Crystal & Symmetry & Functional & Remark & net spin moment [μB/atom] \\
\hline
CaMg$_{4}$Hg & Cmmm, No. 65 & PBEsol & - & 0.00 \\
HfGaAlSi & I-4m2 & r2SCAN & - & 0.00 \\
NaCdIn2 & R-3m & r2SCAN+rVV10 & - & 0.00 \\
Sn$_{3}$Sb$_{2}$ & R$\bar{3}$m, No. 166 & r2SCAN+rVV10 & - & 0.00 \\
Bi$_{2}$PtTeSe$_{4}$ & P3m1, No. 156 & r2SCAN+D4 & - & 0.00 \\
MgHf2S4 & C2/m & r2SCAN & - & 0.00 \\
Li$_{2}$Tl$_{2}$SiO$_{4}$ & I$\bar{4}$2m, No. 121 & r2SCAN & - & 0.00 \\
LaCuZn$_{4}$ & P$\bar{6}$m2, No. 187 & r2SCAN & - & 0.00 \\
Cs$_{2}$SnSb$_{2}$ & Ibam, No. 72 & r2SCAN & - & 0.00 \\
La$_{2}$LuSn & P4/mmm, No. 123 & r2SCAN & - & 0.00 \\
CuNbO3 & R3c & r2SCAN+rVV10 & - & 0.00 \\
Li2CaTa2O7 & I4/mmm & r2SCAN & - & 0.00 \\
USb$_{2}$O$_{6}$ & P$\bar{3}$m1, No. 164 & r2SCAN+rVV10 & - & 0.00 \\
LaPt & Cmcm, No. 63 & r2SCAN+rVV10 & - & 0.00 \\
Ti4PdSb & I422 & r2SCAN & - & 0.00 \\
magnesite (magnesium carbonate) & R$\bar{3}$c, No. 167 & r2SCAN & - & 0.00 \\
TbSc$_{4}$S$_{5}$ & P6$_{3}$/mmc, No. 194 & r2SCAN & 4f moments left out & 0.00 \\
RbCaAs & P4/nmm, No. 129 & r2SCAN & - & 0.00 \\
zinc-blende BP & F-43m & r2SCAN & - & 0.00 \\
ThRu$_{2}$P$_{2}$ & I4/mmm, No. 139 & PBEsol & - & 0.00 \\
NaAlSiO$_{4}$ & Cc, No. 9 & HSE06 & - & 0.00 \\
Au$_{2}$InAl$_{2}$ & I4/mmm, No. 139 & r2SCAN & - & 0.00 \\
Ac$_{2}$HfO$_{5}$ & Pnma, No. 62 & r2SCAN & - & 0.00 \\
NaIrS$_{2}$ & P$\bar{3}$m1, No. 164 & PBE & - & 0.00 \\